W2SnTe2S2Se2, sheet
functional: MACE-MPA-0 (machine-learned potential)
energy of mixing from W2SnS4Se2 and W2SnTe4Se2 as such sheets: -10.45 meV/atom